Calculated properties

At the HSE06 with r2SCAN's spin-orbit shift level, MoTeSe on ZrS2 shows a theoretical lower sheet's gap of 1.98 eV and a theoretical upper sheet's gap of 1.59 eV.

According to r2SCAN with HSE06 band edges, a TaN/InP (110) Schottky contact (remark: this method failed a lab check: a barrier's change between two contacts on one III–V crystal; this method failed a lab check: a barrier's change between two nitrides or other such compounds on Si or Ge) has an electron barrier of 0.289 eV and a hole barrier of 1.05 eV.